Li4SrP2 [R-3m] | diffusion Monte Carlo on cohesion (with LDA's fixed nodes) | cohesive energy by diffusion Monte Carlo 3.08 eV per atom
SbHPOCl3F6 [Pnma] | HSE06 hybrid DFT | theoretical band gap 6.7 eV